Simulation summary

Calculations on the reaction Ru(dmbd)(CO)3* → Ru(dmbd)(CO)2* + CO* on Al-terminated RuAl(100) precovered with 1.2 dmbd per nm² (1.61 nm² cell, dmbd: 2,3-dimethylbutadiene) with rev-vdW-DF2 (remark: this method missed its lab check on clean surfaces' barriers; the barrier may be far too high, as the path may not begin at the reactant's lowest pose; the saddle has no imaginary mode on a rigid slab) yield a forward activation barrier from the adsorbed reactant of 0.91 eV.

With rev-vdW-DF2, we obtain for the reaction Ni(tmeda)Cl* → Ni(tmeda)* + Cl* on Ni/Si-terminated NiSi(010) (axes b < a < c) (tmeda: tetramethylethylenediamine) (remark: this method missed its lab check; only an estimate, as no saddle converged) a forward activation barrier from the adsorbed reactant of 0.23 eV.

Calculations on the decomposition of surface-bound CH3CH2I to surface-bound C2H5 and I on Mo(110) with 8.9 coadsorbed Cl atoms per nm² (1.12 nm² cell) with rev-vdW-DF2 (remark: this method missed its lab check on clean surfaces' barriers; the barrier may be too high, as the path starts above the reactants' lowest state; the saddle is mainly another motion than the bond's breaking) yield a forward activation barrier from the adsorbed reactant of 1.46 eV and a TS energy vs. gas-phase reactant of 1.14 eV.

With r2SCAN+rVV10//rev-vdW-DF2, we obtain for the reaction MoF6* → MoF5* + F* on Mo/Si-terminated tetragonal MoSi2(110) (remark: the same calculation in rev-vdW-DF2 missed its lab check; DFT didn't follow the whole path) a forward activation barrier from the adsorbed reactant of 0.31 eV and a TS energy vs. gas-phase reactant of -2.24 eV.

Calculations on the reaction Co(CH2CHCH2)(CO)3* → Co(CH2CHCH)(CO)3* + H* on Si-terminated CoSi2(111) precovered with 5.4 CH3 per nm² (1.49 nm² cell) with rev-vdW-DF2 (remark: this method missed its lab check on clean surfaces' barriers; the surface itself rearranges) yield a forward activation barrier from the adsorbed reactant of 1.38 eV.

With rev-vdW-DF2, we obtain for the reaction CH3OH* → CH3O* + H* on Rh(211) precovered with 1.7 hfac per nm² (1.78 nm² cell, hfac: hexafluoroacetylacetonate) (remark: this method missed its lab check on clean surfaces' barriers; the layer has a lower arrangement that the search missed; the search may have missed a lower arrangement of the layer) a forward activation barrier from the adsorbed reactant of 1.03 eV and a reverse Ea relative to isolated adsorbed products of 1.17 eV.

Calculations on the reaction Ir(Me-amd)(CO)2* → Ir(Me-amd)(CO)* + CO* on Ir(111) precovered with 5.6 CO per nm² (1.61 nm² cell, Me-amd: N,N'-dimethylacetamidinate) with r2SCAN+rVV10//rev-vdW-DF2 (remark: the same calculation in rev-vdW-DF2 missed its lab check on clean surfaces' barriers; the barrier may be too high, as the path starts above the reactants' lowest state) yield a forward activation barrier from the adsorbed reactant of 0.30 eV, a TS energy vs. gas-phase reactant of -2.80 eV and a change in transition-state energy from the clean surface, with both energies relative to the gas of 1.20 eV.

With optB88-vdW//rev-vdW-DF2, we obtain for the reaction Mo((CH3)3CN)2(N(CH3)2)2* → Mo((CH3)3CN)(N(CH3)2)2* + (CH3)3CN* on Si-terminated Mo3Si(110) (remark: the same calculation in rev-vdW-DF2 missed its lab check; the barrier may be far too high, as the path may not begin at the reactant's lowest pose) a forward activation barrier from the adsorbed reactant of 1.34 eV.

Calculations on the reaction Al(hfac)(CH3)2* → Al(CH3)2* + hfac* on Al/Cu-terminated η2-CuAl(001) (axes b < c < a) (hfac: hexafluoroacetylacetonate) with optB88-vdW//rev-vdW-DF2 (remark: the same calculation in rev-vdW-DF2 missed its lab check; the path may rise further; a lower path, on which other bonds change too, may exist; only an estimate, as no saddle converged) yield a forward activation barrier from the adsorbed reactant of 1.12 eV and a TS energy vs. gas-phase reactant of -1.94 eV.

Calculations on the reaction Ru(dmbd)(CO)3* → Ru(CO)3* + dmbd* on Ru(10-15) precovered with 11.8 H per nm² (1.69 nm² cell, dmbd: 2,3-dimethylbutadiene) with RPBE//rev-vdW-DF2 (remark: an adsorbed state may be short-lived; it may split as it lands; DFT didn't follow the whole path; the reactant is unbound in this method, so this means little) yield a forward activation barrier from the adsorbed reactant of 0.84 eV.

Calculations on the reaction Ti(N(CH3)2)2Cl2* = Ti(N(CH3)2)Cl2* + N(CH3)2* on the Ti5Si3(0001) surface terminated by Si/Ti with rev-vdW-DF2 (remark: this method missed its lab check; the program warned about an electronic state; the barrier may be far too high, as the path may not begin at the reactant's lowest pose; it probably has a faster way to split) yield a forward activation barrier from the adsorbed reactant of 0.53 eV and a TS energy vs. gas-phase reactant of -2.86 eV.

Calculations on dissociation of adsorbed Al(CH3)3Cl into Al(CH3)3* and Cl* on Al-terminated Ni2Al3(10-11) with r2SCAN+rVV10//rev-vdW-DF2 (remark: the same calculation in rev-vdW-DF2 missed its lab check; the saddle has no imaginary mode on a rigid slab; an earlier saddle may be higher) yield a forward activation barrier from the adsorbed reactant of 0.09 eV.

Calculations on the reaction Zr(CH3O)(MeCp)(CH3)* → Zr(CH3O)(CH3)* + (MeCp)* on Al-terminated D023-ZrAl3(110) with r2SCAN+rVV10//rev-vdW-DF2 (remark: the same calculation in rev-vdW-DF2 missed its lab check; the barrier may be too low, as DFT didn't follow the whole path; a much lower path may exist) yield a forward activation barrier from the adsorbed reactant of 1.57 eV.

Calculations on the reaction Al(CH3)3I* → Al(CH3)3* + I* on Al/Cu-terminated θ-CuAl2(101) with RPBE//rev-vdW-DF2 (remark: only an estimate, as no saddle converged) yield a forward activation barrier from the adsorbed reactant of 0.06 eV.

With rev-vdW-DF2, we obtain for Cp ligand loss, Al(CH3CH(CH2)CH3)2(C5H5)(ads) → Al(CH3CH(CH2)CH3)2(ads) + C5H5(ads), on the Al-terminated NiAl(100) surface (remark: this method missed its lab check; a bond is so stretched that an adsorbate may be little more than its pieces; an adsorbate's ring lies on the surface, and has nearly left its metal; the barrier may be far too high, as the path may not begin at the reactant's lowest pose; the path may not begin at the reactant's pose) a forward activation barrier from the adsorbed reactant of 1.31 eV.

Calculations on the reaction AlI3* → AlI2* + I* on Al-terminated γ-TiAl(110) precovered with 3.7 CH3CH(CH3)O per nm² (1.37 nm² cell) with RPBE//rev-vdW-DF2 (remark: the surface itself rearranges; the layer rearranges into a higher form than its reference, and a lower one may exist; it may split as it lands; the saddle has no imaginary mode on a rigid slab; the search may have missed a lower arrangement of the layer; the barrier may be too low, as DFT didn't follow the whole path; an earlier saddle may be higher; the reactant is unbound in this method, so this means little) yield a forward activation barrier from the adsorbed reactant of 0.14 eV.

Calculations on the reaction Rh(CH2CHCH2)(CO)2* → Rh(CH2CHCH2)(CO)* + CO* on Si-terminated MnP-type RhSi(011) (axes b < a < c) precovered with 7.6 Cl per nm² (1.58 nm² cell) with rev-vdW-DF2 (remark: this method missed its lab check on clean surfaces' barriers; the layer rearranges into a higher form than its reference, and a lower one may exist) yield a forward activation barrier from the adsorbed reactant of 0.22 eV and a TS energy vs. gas-phase reactant of -1.02 eV.

Calculations on dissociation of adsorbed SiH2I2 into SiHI2* and H* on Si-terminated Mo5Si3(110) with RPBE//rev-vdW-DF2 (remark: it probably has a faster way to split; further bonds break past the saddle) yield a forward activation barrier from the adsorbed reactant of 0.88 eV and a TS energy vs. gas-phase reactant of 0.35 eV.